First-principles data

r2SCAN on HSE06 geometries predicts that tungsten replacing germanium in rutile germanium(IV) oxide (space group P42/mnm, #136) (charge +1, spin 1/2, about D2h symmetry, nucleus: Ge with 6 O at 1.85 to 1.92 Å, 2.95 Å from the atom with the most spin, mean of 2 alike) (remark: the sign means little, as η is near 1) has a ⁷³Ge NQCC (eQV_zz/h) of -17.8 MHz.